1. free-standing α-Ga2O3(10-10) thin film (corundum, R-3c, 10 cation layers), indices for (a, b, c) = (5.0, 5.0, 13.4) Å, 7 H2O(ads) per 67 Å² on each side: r2SCAN+rVV10 (remark: not checked against measurements) tensile (+) or compressive (−) surface stress along the cell's 4.99 Å axis -0.07 N/m, transverse surface stress (90° to the 4.99 Å cell axis, tensile > 0) -2.70 N/m, absolute off-diagonal component of the surface stress tensor, with one axis along the 4.99 Å cell edge 0.07 N/m